Cu (space group Fm-3m), adsorbed atomic S on the (111) surface, unreconstructed, with the A step (close-packed, with a square microfacet), on the vicinal (557) surface with terraces 12.4 Å wide, one S per 7.6 Å of step, with S in the terrace's middle, in an fcc hollow, bonded to 3 Cu of the terrace
functional: GGA-PBEsol
perpendicular distance d⊥ above the bulk-terminated terrace: 1.60 Å
shortest S-Cu interatomic distance: 2.20 Å